DFT results

crystal  space group  theory  result  measured
Zn<sub>2</sub>SiO<sub>4</sub>  Pbca  DFT-HSE06  calculated min. direct gap 4.65 eV  Zn2SiO4 (willemite, R-3): band gap 5.4 eV
Cu2SiTe2Se  Cmc21  DFT-HSE06  calculated min. direct gap 1.21 eV  -
MgSbF<sub>5</sub>  P2<sub>1</sub>/c  DFT-HSE06  calculated min. direct gap 5.59 eV; ρ<sub>calc</sub> 4.05 g/cm3; energy above the lowest-energy combination of other phases 46 meV atom⁻¹  -
Ca4HfN4  P-1  DFT-HSE06  calculated min. direct gap 2.28 eV  -
LuCrO3  Pnma  r2SCAN+U  calculated min. direct gap 3.05 eV  -
Zn<sub>2</sub>Sn<sub>3</sub>O<sub>8</sub>  P6<sub>3</sub>mc  DFT-HSE06  calculated min. direct gap 3.36 eV; calculated electronic band gap E<sub>g</sub> with SOC included 3.29 eV; ρ<sub>calc</sub> 6.46 g/cm3; energy above the lowest-energy combination of other phases 80 meV atom⁻¹  -
Zn(NH<sub>3</sub>)CO<sub>3</sub>  Pna2<sub>1</sub>  DFT-HSE06  calculated min. direct gap 5.80 eV  -
AlSe  P6<sub>3</sub>/mmc  DFT-HSE06  calculated min. direct gap 2.91 eV  -
Ag<sub>2</sub>Ga<sub>2</sub>Se<sub>3</sub>S  C2  DFT-HSE06  calculated min. direct gap 1.76 eV  -
BiGaO3  Pcca  DFT-HSE06  calculated min. direct gap 3.15 eV  -
Ba3VO6  Cmc21  DFT-HSE06  calculated min. direct gap 1.15 eV  -
Sc2Mo3O12  Pbcn  DFT-HSE06  calculated min. direct gap 5.25 eV  -
spinel CoRh<sub>2</sub>S<sub>4</sub>  -  DFT-HSE06  calculated min. direct gap 1.56 eV; calculated electronic band gap E<sub>g</sub> with SOC included 1.41 eV  -
Ca12Bi7ScGe12O48  R-3  r2SCANh  calculated min. direct gap 4.04 eV; calculated electronic band gap E<sub>g</sub> with SOC included 3.52 eV; ρ<sub>calc</sub> 5.62 g/cm3; energy above the lowest-energy combination of other phases 39 meV atom⁻¹  -
La2SnO5  Pnma  DFT-HSE06  calculated min. direct gap 4.63 eV  -
ZrGeTe<sub>3</sub>  Pnma  DFT-HSE06  calculated min. direct gap 0.41 eV; calculated electronic band gap E<sub>g</sub> with SOC included 0.26 eV  -